Al1 N1, Be incorporated on the Al sublattice paired with Si incorporated on the Al sublattice (Be_Al–Si_Al), charge 0, atom: N with 1 Si at 1.74 Å, 2 Al at 1.91 to 1.92 Å and 1 Be at 2.01 Å, 1.7 Å from the defect by r2SCAN → ground-state q_Bader(N) -2.36 e, Bader charge difference Δq of N (defective minus pristine crystal) 0.04 e
β-Si₃N₄ (P6₃/m), Mg incorporated on the Si sublattice paired with a Si-on-N antisite (Mg_Si–Si_N), N site (3 × Si, 1.73–1.74 Å), q = +3 by r2SCAN (remark: the vacancy's electrons may be shared out unevenly) → net Bader charge of one nitrogen atom located 4.5 Å from the centre of the defect -2.34 e
GaN(0001) with its top Ga layer fully capped by NH₂ and NH₃ in a 3:1 ratio, surface N atom (bonded to 3 H and Ga; donating 2 H bonds to N, donating an H bond to O; 0.1 Å below the adsorbate-free surface's top heavy atom) beside reacted HCOOH (split into CHO2 (with no bond to the surface) and H (on N)), θ = 0.95 nm⁻² by r2SCAN on r2SCAN+rVV10 geometries (remark: the slab has an unscreened polarization field; other products may be lower) → ground-state partial charge on N from Bader analysis -1.41 e, q_Bader(N) with the core hole (hole charge included) -1.36 e
clean TiN(100), surface N atom (bonded to 5 Ti, and to Ti of the adsorbate; 0.1 Å above the adsorbate-free surface's top heavy atom) beside intact adsorbed TiBr4, θ = 0.86 nm⁻² by r2SCAN on r2SCAN+rVV10 geometries → ground-state partial charge on N from Bader analysis -1.86 e, q_Bader(N) with the core hole (hole charge included) -1.56 e
bare (111)-oriented copper surface, N atom (bonded to 2 C and Ge; N-C 1.47 to 1.48 Å, N-Ge 1.89 Å) of intact adsorbed Ge(NMe2)4, θ = 1.14 nm⁻² by r2SCAN on r2SCAN+rVV10 geometries → ground-state partial charge on N from Bader analysis -1.22 e